Crystal; Case; Method; Result
bare TiN(100); "tricarbonyl(trimethylenemethane)ruthenium adsorbed on a full inhibitor layer of pivalic acid (bound by tBuCOOH → C5H9O2* + ½ H2; 3.9 per nm²), less one molecule per cell,, 1.78 nm² cell"; r2SCAN+rVV10; "shortest H(molecule)–H(inhibitor) distance 2.16 Å; Δz of the precursor's Ru from the undisturbed layer's top heavy atom, positive above it 2.4 Å; sum of the Bader net atomic charges over the adsorbed molecule -0.02 e"
Ru(0001) (clean surface); "tetrakis(dimethylamido)titanium adsorbed on a full inhibitor layer of acetic acid (bound by AcOH → C2H3O2* + ½ H2; 7.6 per nm²), less one molecule per cell,, 1.57 nm² surface unit cell"; r2SCAN+rVV10; "shortest H(molecule)–H(inhibitor) distance 2.19 Å; Δz of the precursor's Ti from the undisturbed layer's top heavy atom, positive above it 4.0 Å; sum of the Bader net atomic charges over the adsorbed molecule 0.01 e"
bare W(110); "bis(ethylbenzene)molybdenum adsorbed on a full inhibitor layer of butanal (bound by butanal → C4H7O* + ½ H2; 4.0 per nm²), less one molecule per cell,, 1.48 nm² cell"; r2SCAN+rVV10; "shortest H(molecule)–H(inhibitor) distance 2.03 Å; Δz of the precursor's Mo from the undisturbed layer's top heavy atom, positive above it 1.3 Å; sum of the Bader net atomic charges over the adsorbed molecule 0.32 e"